Calculations on Rb<sub>3</sub>YI<sub>6</sub> (R-3, #148) with HLE16 (remark: doubtful) yield a hole mass (harmonic mean over directions) of 1.857 m_e.
With vdW-DF2, we obtain for Al2NP (Pmn21) (remark: doubtful) a hole mass (harmonic mean over directions) of 0.438 m_e.
Calculations on Li<sub>2</sub>TlRhO<sub>4</sub> (P2/m, #10) with r2SCAN+D3(BJ)-ATM yield a hole mass (harmonic mean over directions) of 1.381 m_e.
With PBEsol, we obtain for Ga<sub>2</sub>S<sub>2</sub>Te (Cc, #9) a hole mass (harmonic mean over directions) of 0.549 m_e, a shear modulus (Hill average) of 17.83 GPa, a Young's modulus (Hill average) of 44.10 GPa, a Poisson's ratio (Hill average) of 0.237 and a longitudinal speed of sound in a polycrystal of 3.438 km/s.